{"compound": "La2AgCu", "space_group": "Fm-3m", "method": "PBEsol", "elastic stiffness coefficient c44 [GPa]": 21.49, "VRH Poisson's ratio": 0.379, "polycrystalline longitudinal sound velocity [km s⁻¹]": 3.280, "S-wave velocity of the polycrystalline material [km s⁻¹]": 1.446, "θD from elastic constants [K]": 165.3}
{"compound": "Nb1 O10 Sb2 Ta1", "space_group": "Amm2, #38", "method": "r²SCAN+D3(BJ)", "lowest Γ-point phonon frequency excluding acoustic modes (imaginary reported as negative) [1/cm]": 62.54, "average high-frequency dielectric constant": 3.466, "long-wavelength index of refraction (isotropic average)": 1.862}
{"compound": "Ca1 Cu1 La1 Ni1", "space_group": "Amm2, #38", "system": "under uniaxial strain of -4.5% in the [001] direction", "method": "r²SCAN+SOC", "electronic density of states near the Fermi level (within about 0.2 eV) [states/eV per atom]": 0.712, "mean Fermi velocity ⟨vF⟩ [10⁵ m/s]": 3.531}
{"compound": "cubic BaMoO3", "system": "-3% [111] uniaxial strain, lateral dimensions fixed", "method": "SG4", "remark": "without LO-TO splitting", "ω_max(Γ) [1/cm]": 612}